Q: What does DFT (r2SCAN) give for hR3-calcium disilicide?
A: The crystallographic density Dx is 2.38 g cm⁻³, the decomposition energy (negative if stable) is -15 meV per atom, the E_coh per atom is 4.24 eV atom⁻¹ and the total density of states (TDOS) at EF is 0.22 per eV per atom.
As measured, CaSi2 (C12, R-3m) has a density of 2.5 g/cm³.

Task: estimate the DFT-PBEsol result for CaScGe₂ (space group P2₁/m).
Answer: crystallographic density Dx 4.55 g cm⁻³ and total density of states (TDOS) at EF 0.55 per eV per atom

Q: What does DFT (r2SCAN) give for SmFe₂B₂ (space group Fddd)?
A: The crystallographic density Dx is 7.35 g cm⁻³, the decomposition energy (negative if stable) is 127 meV per atom and the total density of states (TDOS) at EF is 0.48 per eV per atom.

Task: estimate the DFT (r2SCAN) result for ThCr2Si2-type LaCo2Si2 (space group I4/mmm).
Answer: crystallographic density Dx 6.41 g cm⁻³, decomposition energy (negative if stable) -67 meV per atom, E_coh per atom 5.20 eV atom⁻¹ and total density of states (TDOS) at EF 0.58 per eV per atom

Task: estimate the DFT-PBE result for BaAuBi (space group F4̄3m).
Answer: crystallographic density Dx 8.76 g cm⁻³, decomposition energy (negative if stable) 121 meV per atom, E_coh per atom 3.18 eV atom⁻¹ and total density of states (TDOS) at EF 0.05 per eV per atom

Task: estimate the DFT-PBE result for Pa₃As (space group Pm3̄m).
Answer: crystallographic density Dx 14.37 g cm⁻³, E_coh per atom 6.42 eV atom⁻¹ and total density of states (TDOS) at EF 1.64 per eV per atom

Task: estimate the r2SCAN+D4 result for BiZnO₂Cl (space group P2₁/m).
Answer: crystallographic density Dx 6.57 g cm⁻³

Task: estimate the DFT (r2SCAN) result for CsScO₂ (space group R3̄m).
Answer: crystallographic density Dx 5.40 g cm⁻³, decomposition energy (negative if stable) 124 meV per atom and E_coh per atom 5.38 eV atom⁻¹

Task: estimate the DFT-PBE result for Lu₂Ru (space group I4/mcm).
Answer: crystallographic density Dx 10.96 g cm⁻³, decomposition energy (negative if stable) -11 meV per atom, E_coh per atom 5.42 eV atom⁻¹ and total density of states (TDOS) at EF 0.54 per eV per atom

Q: What does r2SCAN+rVV10 give for PdHfF6 (space group R-3)?
A: The crystallographic density Dx is 5.87 g cm⁻³, the decomposition energy (negative if stable) is 59 meV per atom and the E_coh per atom is 5.11 eV atom⁻¹.

Task: estimate the DFT (r2SCAN) result for Li₂PtSi₃ (space group Cmcm).
Answer: crystallographic density Dx 5.54 g cm⁻³, decomposition energy (negative if stable) 158 meV per atom, E_coh per atom 4.18 eV atom⁻¹ and total density of states (TDOS) at EF 0.22 per eV per atom

Task: estimate the DFT (r2SCAN) result for Ca₄PdO₆ (space group R3̄c).
Answer: crystallographic density Dx 4.33 g cm⁻³, decomposition energy (negative if stable) -2 meV per atom and E_coh per atom 5.22 eV atom⁻¹

Task: estimate the DFT (LDA) result for Zn2GaSe3Cl (space group P1).
Answer: crystallographic density Dx 4.94 g cm⁻³

Task: estimate the DFT-PBE result for YB6 (space group Pm-3m).
Answer: crystallographic density Dx 3.71 g cm⁻³, decomposition energy (negative if stable) 33 meV per atom, E_coh per atom 6.36 eV atom⁻¹ and total density of states (TDOS) at EF 0.12 per eV per atom
Experiment gives YB6 (Pm-3m) a density of 3.7 g/cm³.

Task: estimate the DFT (r2SCAN) result for Ti2MoSn (space group P4/mmm).
Answer: crystallographic density Dx 7.47 g cm⁻³, decomposition energy (negative if stable) 36 meV per atom, E_coh per atom 4.90 eV atom⁻¹ and total density of states (TDOS) at EF 0.56 per eV per atom

Q: What does DFT (r2SCAN) give for KCo2P2 (space group I4/mmm)?
A: The crystallographic density Dx is 4.17 g cm⁻³, the decomposition energy (negative if stable) is -86 meV per atom, the E_coh per atom is 3.99 eV atom⁻¹ and the total density of states (TDOS) at EF is 0.34 per eV per atom.